Simulation summary

Compound; Space group; System; Theory; Remark; Electron affinity [eV]
hexagonal KICl2; P6_3/mmc, No. 194; (11-20) facet, 7.5 Å film; PBEsol; -; 3.67
clinopyroxene FeNaGe2O6; -; (001) facet, 10.5 Å film; r2SCAN+rVV10; not the ground state; 6.36
monoclinic Sn3Se4; C2/m, No. 12; (110) facet, 3.8 Å film; PBEsol; -; 4.56
monoclinic Cd3Mg2STe4; Cm, No. 8; (010) facet, 9.0 Å film; r2SCAN; -; 3.52
orthorhombic ordered Mg0.5Zn0.5Te; Pna2_1, No. 33; (010) facet, 17.7 Å film; OFR2; -; 3.24
orthorhombic CdBeSe2; Pmn2_1, No. 31; (100) facet, 11.7 Å film; mTASK; -; 2.52
RbK2Bi; P-6m2; (11-20) surface, 15.4 Å film; HISS+SOC; doubtful: the k-mesh, or the interpolation on it, may be too coarse; 2.59
rhombohedral TlKI2; R-3m, No. 166; (11-20) facet, 7.4 Å film; PBEsol; -; 2.51
monoclinic HgAg2SiS3Se; Cm, No. 8; (010) facet, 11.8 Å film; WC; -; 4.67
CsPbI3; Cmcm; (100) surface, 9.4 Å film; r2SCAN; -; 3.12
orthorhombic CuCsSe; Cmcm, No. 63; (100) facet, 10.9 Å film; r2SCAN; -; 1.03
tetragonal CdLiCsTe2; I-4m2, No. 119; (100) facet, 11.5 Å film; mBEEF; -; 2.97